First-principles data

## clean AlN(10-10), reaction Zn(C2H5)2(g) → ZnC2H5* + C2H5* (dissociative adsorption; ZnC2H5 goes to the N atom and C2H5 to the Al atom) at two bonded surface atoms (bare Al and bare N), 1.23 nm² cell
r²SCAN+rVV10 results
remark: this method missed its lab check on barriers; no saddle was found
energy barrier from the path's initial state: 0.00 eV

## amorphous ternary oxide containing gallium and zinc in a mole ratio of 5 to 1, Ga atom (bonded to 4 O; 2.48 Å from the defect) at an O vacancy (charge +2; the missing O was bonded to 3 Ga and 1 Zn; nearest metals Zn at 2.3 Å, Ga at 2.4 Å, Ga at 2.5 Å, Ga at 2.6 Å and Ga at 3.2 Å)
r2SCAN results
remark: such values missed their lab check; a learned potential made the glass; includes a lasting rearrangement of the glass
gallium-71 quadrupolar coupling C_Q: -17.1 MHz
asymmetry parameter η of the electric field gradient tensor: 0.24

## fluorinated β-Ga2O3(010), with 11.6 F per nm², ligand transfer F* + TiBr4 → Br* + TiFBr3, which hands Br to a top Ga atom (originally bonded to 3 F and 2 O), 1.37 nm² cell
transition-state theory on r²SCAN+rVV10 results
remark: this method missed its lab check on barriers; a higher saddle may lie on the way; the products lie above the transition state; the surface is metastable, as it has a lower form
log10 of the rate constant (s⁻¹) from the adsorbed state at 150 °C: 5.8
log10 of the rate constant (s⁻¹) from the adsorbed state at 250 °C: 7.1
log10 of the rate constant (s⁻¹) from the adsorbed state at 350 °C: 8.0

## organosilicate glass (SiCOH) with 25% of its bridges as Si-CH2-Si (Si32C16O48H32 model), reaction Si-C + CH3OH → Si-OCH3 + H-C of one molecule with one Si-C bond, single typical site: bond length 1.86 Å, Si under attack with 2 O and 2 C neighbors, departing C with 2 H and 2 Si neighbors and angles to the bond of 108°, 110° and 118°
rev-vdW-DF2 on r²SCAN+rVV10 geometries results
remark: the same calculation in r2SCAN+rVV10 missed its lab check on reaction energies; the glass is a bond-switching model
product-state energy with the free molecule plus empty glass as the zero of energy (negative = more stable): -0.35 eV

## gas-phase reaction HfCpCl3 + B(OH)(OSiH3)2 → Hf(OB(OSiH3)2)Cl3 + CpH, second reactant: a molecular model of boron's hydroxyl; surface modeled: silica
transition-state theory with Eckart tunneling on PW6B95-D3(BJ)//ωB97X-D3(BJ) results
remark: not checked against measurements; another of the model's groups binds in the highest saddle, which may lie too low; part of the path wasn't followed, so the barrier may be higher
base-10 logarithm of the limiting high-pressure rate constant k∞ in cm³ molecule⁻¹ s⁻¹ at 100 °C: -26.1
base-10 logarithm of the limiting high-pressure rate constant k∞ in cm³ molecule⁻¹ s⁻¹ at 200 °C: -24.2
base-10 logarithm of the limiting high-pressure rate constant k∞ in cm³ molecule⁻¹ s⁻¹ at 300 °C: -23.0
base-10 logarithm of the limiting high-pressure rate constant k∞ in cm³ molecule⁻¹ s⁻¹ at 400 °C: -22.0

## TiN in No. 225, (100) cleavage through a layer of substitutional Mn on Ti sites, 2.79 Mn/nm² (1 per 4 in-plane primitive cells), charge-neutral cell, cleaved between planes 2.12 Å apart, Ti and N in the outermost layer of both faces
r2SCAN results
unrelaxed E_sep (opening δ = 2.2 Å): 3.115 J/m²
unrelaxed W_sep at large separation: 3.369 J/m²

## MgZnO2 (Pmc2₁) with 12.5% Ga substitution for Zn (2.6×10²¹ cm⁻³), non-SOC calculation, ordered alloy host at its undoped r2SCAN lattice constants, periodic neutral impurity array
HSE06 on r²SCAN geometries results
remark: not checked against measurements
doping shift ΔEv of the lowest-energy component of the split VB edge: -0.498 eV
VBM spectral weight (lowest split component): 11 %
doping-induced shift of the second-lowest VBM-derived level: -0.074 eV
spectral weight of the second-lowest VBM-derived level: 79 %

## amorphous Ga-Zn oxide (Ga:Zn = 2:1), O atom (neighbours Ga at 1.79 Å (which has 4 O), Ga at 1.82 Å (4 O), Zn at 2.10 Å (5 O); 3.01 Å from the defect) at an O vacancy (charge +2; the missing O was bonded to 3 Ga; nearest metals Ga at 2.0 Å, Ga at 2.5 Å, Ga at 3.1 Å, Ga at 3.5 Å and Ga at 3.5 Å), 1 eV broadening, energy scale calibrated to ZnO's measured peak
r²SCAN with a full core hole results
remark: such values missed their lab check; a learned potential made the glass
onset energy of the oxygen K-edge NEXAFS spectrum at the 0.25 Mb level: 532.24 eV
centroid energy of the O K-edge absorption spectrum between 528 and 548 eV: 538.59 eV
photon energy of the 1st of 3 absorption maxima at the oxygen K edge: 534.8 eV
position of the 2nd of 3 oxygen K-edge absorption peaks: 539.3 eV
oxygen K-edge NEXAFS peak position (3rd peak out of 3): 545.0 eV

## bare Ge(100), with buckled dimers (p(2×2)), N atom (bonded to 2 N) of intact adsorbed benzotriazole, coverage 0.78 per nm²
r²SCAN on r²SCAN+rVV10 geometries results
N Bader charge (ground state): -0.03 e

## IrSi in Pnma, Ga migration by the vacancy mechanism, on Si's site, paired with a vacancy of Si, axes b < a < c
r2SCAN results
remark: not checked against measurements; activation energies built on it missed their lab check
migration energy along [010]: 1.17 eV
upper bound on the 3D migration barrier: 1.74 eV
E_saddle,max (solute hops) − E_min (solute–vacancy pair): 0.81 eV

## single Zr atom on freestanding 1T-HfSe2 monolayer with one Se vacancy in the top Se layer, relaxed adsorption geometry, approach from above, periodic sheet of 47 atoms
HSE06+rVV10 on r²SCAN+rVV10 geometries results
highest occupied level relative to vacuum on the atom side: -4.95 eV
E_LUMO − E_vac (atom side): -4.37 eV

## a-SiO2 at a surface coverage of 4.1 OH/nm², reaction O-H* + O-B(NMe2)2* → (O)2B(NMe2)* + HNMe2 (later ligand exchange; following O-H* + B(NMe2)3 → O-B(NMe2)2* + HNMe2; the grafted B is bonded to one O of the surface), calculated in a cell of 1.45 square nanometers
RPBE//r²SCAN+rVV10 results
remark: not checked against measurements; one patch of a glass that a learned potential made
reaction energy to the separated products: -0.39 eV
ΔE_rxn to the separated products at the best site found: -0.77 eV
energy of reaction to the adsorbed products, without desorption: -0.10 eV
desorption energy of the gaseous byproduct: -0.28 eV

## antipolar orthorhombic (Pbca) HfO2 with Be on 3.12% of the cation sites and compensating vacancies on 1.56% of the O sites, clamped to the polar phase's (001) plane at 0% biaxial strain, in its own lowest orientation, one quasi-random Hf31BeO63 cell
r2SCAN results
remark: not checked against measurements
ΔE relative to the polar Pca2_1 film: -6.7 meV per formula unit

## amorphous phase of In-Ga-Zn-O with 2:3:1 cation stoichiometry, O atom (bonded to 1 In and 2 Ga at 1.85 to 2.14 Å), sample 7, generated by quenching, no defect introduced
LAK on r²SCAN geometries results
remark: such values missed their lab check; a learned potential made the glass
nuclear quadrupole coupling constant C_Q of ¹⁷O: 5.04 MHz

## interstitial O near the interface of amorphous Al2O3 on amorphous In3GaZn2O8, 1.5 Å into the amorphous Al2O3 from interface 2, bonded to 2 O at charge +2, bonded to 2 Al + 1 Ga at charge -2
HSE06 results
remark: one site in one model
M_tot (spin) for charge state +2: 0.00 Bohr magnetons
shortest bond length of the O atom, to O, charge state +2: 1.416 angstrom
IAO partial charge on O (charge state +2): 0.02 e

## β-Si3N4(0001) surface with 6.0 OH/nm² and 6.0 NH/nm², one impact of a neutral 50 eV Ar atom, perpendicular incidence, aimed 0.1 Å off the highest Si atom, path 0.96 Å from O (1.2 Å above the top) and 1.84 Å from H (1.1 Å above the top), substrate at 0 K
r²SCAN molecular dynamics results
remark: not checked against measurements; one trajectory, not a mean
final kinetic energy of the scattered Ar atom: 3.64 eV
final-to-initial energy ratio of scattered Ar: 7.3 %
exit angle of the scattered Ar from the surface normal: 11 °
change in flight direction of the Ar projectile on reflection: 169 °
kinetic energy of the H2O ejected from the front: 1.74 eV
exit angle of the H2O ejected from the front (from the normal): 25 degrees

## ZrN in Fm-3m, in biaxial tension in (111), equal strains in the plane, free along its normal
r2SCAN results
remark: not checked against measurements; approximate; only a few wavevectors were tested
true stress at the onset of the first instability (soft phonon mode): 38.8 GPa
biaxial engineering strain at first instability: 11.2 %

## amorphous ternary oxide containing gallium and zinc in a mole ratio of 1 to 5, O atom (bonded to 2 Ga and 2 Zn; to 1 Ga and 2 Zn without the defect; 2.68 Å from the defect) at an O vacancy holding two H (charge 0; as two H on metals; the missing O was bonded to 4 Zn; nearest metals Zn at 2.0 Å, Zn at 2.1 Å, Zn at 2.4 Å, Zn at 2.8 Å and Zn at 2.9 Å)
LAK on r²SCAN geometries results
remark: such values missed their lab check; a learned potential made the glass; includes a lasting rearrangement of the glass
nuclear quadrupole coupling constant C_Q of ¹⁷O: 1.76 MHz

## the reaction SiH3CH3* → SiH2CH3* + H* on Si-terminated tetragonal WSi2(112) precovered with 12.9 O per nm², 1.24 nm² cell
r²SCAN+rVV10//rev-vdW-DF2 results
remark: the same calculation in rev-vdW-DF2 missed its lab check on clean surfaces' barriers; the surface itself rearranges; may include a further rebuilding of the surface
activation energy from the adsorbed reactant: 1.34 eV
activation energy of the reverse reaction from the separately adsorbed products: 1.58 eV
transition-state energy relative to the gas-phase reactant: 0.70 eV

## Ru(OH)F4 + H2O → Ru(OH)2F3 + HF (gas-phase protonolysis)
ωB97M-V//ωB97X-D3(BJ) results
remark: this method missed its lab check on activation energies; the saddle lies below the separated products
ΔH_act at 298 K (quartet PES, separated reactants as zero): -53.7 kJ mol⁻¹

## bare m-ZrO2(-111), reaction Ti(OiPr)4 → Ti(OiPr)3* + OiPr* (dissociative adsorption), calculated in a cell of 1.33 square nanometers
r²SCAN+rVV10 results
remark: this method missed its lab check on barriers; a higher saddle may lie on the way; the saddle covers only a later part of the step
activation energy Ea measured from the adsorbed state: 0.55 eV
ETS relative to the separated reactants: -3.30 eV

## overall reaction W(CO)6(g) + (18/5) CH3CH(CH3)OH(g) → W(s) + (24/5) CH3C(CH3)O(g) + (12/5) CO2(g)
rev-vdW-DF2 results
remark: this method missed its lab check, putting depositions too far uphill
ΔE_rxn (electronic): -0.70 eV
ΔG at 200 °C with each gas at 1 bar: -2.80 eV
ΔG at 300 °C with each gas at 1 bar: -3.19 eV
ΔG at 400 °C with each gas at 1 bar: -3.58 eV

## transition state for diffusion of O into the Mo/Si-terminated tetragonal MoSi2(110) surface, the weakest-bound atom of a 5.6 O atoms/nm² adlayer (3 per cell), others kept on the surface, between its most stable site within 2.15 Å below the surface and that 2.15–4.3 Å deep
rev-vdW-DF2 results
vibrational wavenumber of O in the frozen host (lower of two modes normal to the path): 364 cm⁻¹
higher frequency of the two O modes orthogonal to the reaction coordinate in a rigid host: 582 cm⁻¹

## hafnium at the coincidence-lattice interface between the (110) face of Mo and the (0001) face of Ru, solute on the most open Mo site, 1.05 nm² per solute atom, 15:16 surface-cell match, 24.7° rotation, Ru strain 3% and 0.9%
r2SCAN results
remark: not checked against measurements; an idealized interface, with no sites tried inside the Ru
segregation energy from substitutional solution in bulk molybdenum (negative when the solute is bound): -0.24 eV